Simulation summary

amorphous phase of GeSe, reaction Ge-Se + H2O → Ge-OH + H-Se of one molecule with one Ge-Se bond, mean of representative bonds, n = 2 by r²SCAN on r²SCAN+rVV10 geometries (remark: barely checked against measurements; a learned potential made the glass; probably about 0.2 eV too low, to judge by coupled cluster on molecules; many such bonds gave no path) -> energy of the transition state with respect to the separated reactants (free molecule and glass) 1.70 eV
hydroxylated α-cristobalite SiO2(101) with 4.9 single silanols per nm², reaction O-Ni(iPr-amd)* + H2 → O-NiH* + HiPr-amd (co-reactant's ligand exchange; following O-H* + Ni(iPr-amd)2 → O-Ni(iPr-amd)* + HiPr-amd; the grafted Ni is bonded to one O and one OH of the surface; iPr-amd = N,N'-diisopropylacetamidinato), lateral cell area of 1.63 nm² by rev-vdW-DF2//r²SCAN+rVV10 (remark: r2SCAN+rVV10 missed its lab check on barriers; a spin crossing wasn't calculated; the reference surface isn't in its lowest form; the reference surface relaxed to a lower form; the saddle may be that of another motion) -> energy of the transition state above the separated reactants 0.71 eV, energy barrier of the reverse surface reaction, from adsorbed products 1.34 eV, max(Ej − Ei) over all states i and later states j of the reaction path, including the desorbed state 2.35 eV
amorphous GeSe2, reaction Se-Se + H2 → Se-H + H-Se of one molecule with one Se-Se bond, at one 2.31 Å bond picked for a low transition state and for a low product, with the attacked Se bonded to 1 Se and 1 Ge, and the leaving Se to 1 Se and 1 Ge at an angle of 100° to the bond by r²SCAN+rVV10 (remark: barely checked against measurements; a learned potential made the glass; other bonds change too; probably about 0.2 eV too low, to judge by coupled cluster on molecules; the highest of 2 saddles; a higher saddle may lie on the way) -> energy of the transition state with respect to the separated reactants (free molecule and glass) 0.87 eV, activation energy relative to the molecule's lowest-energy state next to the bond 0.97 eV
amorphous HfSiO4, reaction Hf-O + HBr → Hf-Br + H-O of one molecule with one Hf-O bond, at one 2.11 Å bond picked as typical, with the attacked Hf bonded to 6 O, and the leaving O to 1 Si and 2 Hf at angles of 92° and 135° to the bond by r²SCAN on r²SCAN+rVV10 geometries (remark: barely checked against measurements; a learned potential made the glass; probably about 0.2 eV too low, to judge by coupled cluster on molecules; the search is unsure in glasses with a metal; the attacked bond doesn't fully break) -> energy of the transition state with respect to the separated reactants (free molecule and glass) 1.94 eV